| Formula | Space group | System | Theory | Remark | Result |
|---|---|---|---|---|---|
| LaCr2Si2C | P4/mmm, #123 | neutral Si-on-Cr antisite defect (Si_Cr), 24 atoms per supercell | HSE06 hybrid DFT | doubtful: the cells may be in different spin or electronic states, so their differences needn't come from the stated change | density of states within about 0.4 eV of the Fermi level 0.334 states/eV per atom |
| GdNi2 | Fd-3m, #227 | Y substitutional on Gd (Y_Gd), 1 of 8 replaced | r2SCAN meta-GGA | doubtful: it includes the strain energy of another functional's geometry | substitution energy -0.1 eV |